DFT results

ordered In0.5Ga0.5P0.75As0.25 (#38), V_P[0] defect (site 2 of 2), 32-atom cell, from the pure elements | PET-OMat-S (machine-learned potential) | E_f: 2.2 eV
Ca8PtIn2 (C2/m), (001) surface, 13.5 Å film | HSE | DOS within ~0.2 eV of E_F: 0.743 states/eV per atom
(110) Pt2Ni3Al5 surface (#123), 6.3 Å film | r²SCAN | work function: 4.8 eV
ordered LaP0.2Sb0.8 (#139), Sb_i[0] defect, 30-atom cell, from the pure elements | r²SCAN | E_f: 3.1 eV
(10-10) Y2Fe3Si surface (#194), 13.2 Å film | HSE | DOS within ~0.2 eV of E_F: 0.359 states/eV per atom | spin polarisation of the electronic states near the Fermi level: -17.37 %
(100) Nb3WMo6 surface (#11), 15.0 Å film | r²SCAN+SOC (remark: doubtful: it includes the strain energy of another functional's geometry) | specific surface energy: 3.2 J/m2
Sc4RhGa3 (#123) | GGA-PBEsol | lowest q = 0 optical phonon frequency ν_opt (minus sign if imaginary): 80.02 cm-1
MgTiCu4 (P4/mmm), neutral Mg-on-Ti antisite, 24-atom cell | GGA-PBEsol | DOS within ~0.4 eV of E_F: 0.515 states/eV per atom | maximum local spin moment: 0.001 μ_B